[r2SCAN] TaLuBa2O6 in Fm-3m: energy given off on taking up solid Si = 0.60 eV per Si atom, mass that the first step takes up as Si = 7.2 %
[r2SCAN] Ti2ZnMgO6 in R-3 (remark: the crystal is unstable): energy given off on taking up solid Si = 2.54 eV per Si atom